First-principles data

CaB2C4 (Amm2, no. 38) was studied in DFT-r2SCAN, where its calculated density equals 2.30 g/cc, its E_hull (compound itself excluded from the hull) equals -13 meV/atom and its cohesive energy (E_coh) equals 6.74 eV atom⁻¹.
Within DFT-r2SCAN, TlKSe2 (I-42d, no. 122) is found to have a calculated density of 4.89 g/cc, an E_hull (compound itself excluded from the hull) of 42 meV/atom and a cohesive energy (E_coh) of 2.76 eV atom⁻¹.
Within DFT-PBE, Bi4Pt3La2Sr (I-42d, no. 122) is found to have a calculated density of 10.80 g/cc, an E_hull (compound itself excluded from the hull) of 47 meV/atom, a cohesive energy (E_coh) of 4.49 eV atom⁻¹ and a DOS at the Fermi level of 1.08 per eV per atom.
LaCsS2 (R-3m, no. 166) was studied in r2SCAN+rVV10, where its calculated density equals 4.31 g/cc, its E_hull (compound itself excluded from the hull) equals -128 meV/atom and its cohesive energy (E_coh) equals 4.97 eV atom⁻¹.
TiNbN3 (Cmcm) was studied in DFT-r2SCAN, where its calculated density equals 6.11 g/cc, its cohesive energy (E_coh) equals 6.39 eV atom⁻¹ and its DOS at the Fermi level equals 0.08 per eV per atom.
Within DFT-PBEsol, HfCdTl2Se4 (I-42m, no. 121) is found to have a calculated density of 7.81 g/cc.
Within DFT-r2SCAN, Cr2LaSiN (Cmcm, no. 63) is found to have a calculated density of 5.89 g/cc, a cohesive energy (E_coh) of 4.83 eV atom⁻¹ and a DOS at the Fermi level of 0.321 per eV per atom.
Within r2SCAN+rVV10, Pb4NdSb4 (P-3m1, no. 164) is found to have a calculated density of 8.20 g/cc and a DOS at the Fermi level of 0.332 per eV per atom.
As measured, AlCa3 (amorphous) has a density of 1.8 g/cm³. Within DFT-PBE, AlCa3 (Fm-3m, no. 225) is found to have a calculated density of 1.96 g/cc, an E_hull (compound itself excluded from the hull) of 101 meV/atom, a cohesive energy (E_coh) of 2.34 eV atom⁻¹ and a DOS at the Fermi level of 0.85 per eV per atom.
Within r2SCAN+rVV10, RuClF4 (C2/m) is found to have a calculated density of 3.80 g/cc, an E_hull (compound itself excluded from the hull) of 45 meV/atom and a cohesive energy (E_coh) of 3.58 eV atom⁻¹.
Experimentally, SnHgAg2Se4 (orthorhombic, Pmn21) has a density of 6.523 g/cm³ (calculated from X-ray cell). Within r2SCAN+rVV10, SnHgAg2Se4 (I-4, no. 82) is found to have a calculated density of 6.37 g/cc, an E_hull (compound itself excluded from the hull) of 11 meV/atom and a cohesive energy (E_coh) of 2.94 eV atom⁻¹.
Within DFT-r2SCAN, Rh2UAs2 (P4/nmm, no. 129) is found to have a calculated density of 10.96 g/cc, an E_hull (compound itself excluded from the hull) of 19 meV/atom, a cohesive energy (E_coh) of 5.20 eV atom⁻¹ and a DOS at the Fermi level of 0.72 per eV per atom.